Ru4Co, film, in (0001) orientation,, film thickness ~11 Å, {111}-oriented with respect to the parent cubic axes, Cu in place of the outermost Ru; HSE06; calculated energy band gap: 0.00 eV
MgScZrIr (F-43m); PBEsol; calculated energy band gap: 0.00 eV